According to r2SCAN shifted to the HSE06 gap + spin-orbit coupling, BiBO3 (P2/c) has a refractive index at 3° from [001] at a wavelength of 589 nm of 2.15, a refractive index n_b at 589 nm of 2.19 and an index of refraction at 589 nm approximately perpendicular to the bc-plane of 2.33.
According to r2SCAN+rVV10 shifted to the HSE06 gap, RbTaSiS5 (P-1) has a refractive index at 589 nm for light polarized at 40° to a of 2.62, a n (λ = 589 nm, E at 20° to b) of 2.63 and a refractive index at 35° from [001] at a wavelength of 589 nm of 2.82.
According to r2SCAN+U+rVV10 shifted to the HSE06 gap, KMnSnCl5 (C2/c) has an index of refraction at 589 nm approximately perpendicular to the bc-plane of 1.87, a refractive index n_b at 589 nm of 1.89 and a refractive index at 4° from [001] at a wavelength of 589 nm of 1.90.
According to r2SCAN shifted to the HSE06 gap, ZnNbF6 (P-1) has a n (λ = 589 nm, E at 36° to b) of 1.57, a refractive index at 25° from [001] at a wavelength of 589 nm of 1.59 and a refractive index at 589 nm for light polarized at 21° to a of 1.61.
At the r2SCAN+rVV10 shifted to the HSE06 gap level, Pb2CdS3 (Imm2) shows a refractive index for 589 nm light polarised parallel to the a-axis of 3.92, a refractive index n_b at 589 nm of 3.82 and a refractive index at 589 nm for light polarized along c of 3.92.
At the r2SCAN shifted to the HSE06 gap level, K3BaPu2O9 (Cm) shows a refractive index at 589 nm for light polarized at 23° to a of 2.14, a refractive index n_b at 589 nm of 2.16 and a refractive index at 23° from [001] at a wavelength of 589 nm of 2.18.
At the r2SCAN+rVV10 shifted to the HSE06 gap level, CsICl3 (I4/mmm) shows a refractive index for 589 nm light polarised normal to the c axis of 3.36 and a refractive index at 589 nm for light polarized along c of 2.18.
At the r2SCAN+U shifted to the HSE06 gap level, YBi3Cr4O12 (Pm) shows a refractive index n_b at 589 nm of 2.48, a refractive index at 17° from [001] at a wavelength of 589 nm of 2.49 and a refractive index at 589 nm for light polarized at 17° to a of 2.50.